{"formula": "Ag3MnBr6Cl2", "sg": "C2/m", "xc": "r²SCAN+U+rVV10", "electrons per atom (filled shells, Ag 4d)": 9.6, "band centre from the Fermi level (filled shells, Ag 4d) [eV]": -3.46, "electrons per atom (filled shells, Mn 3d)": 5.2, "band centre from the Fermi level (filled shells, Mn 3d) [eV]": -3.51, "electrons per atom (filled shells, Br 4p)": 5.4, "band centre from the Fermi level (filled shells, Br 4p) [eV]": -2.46}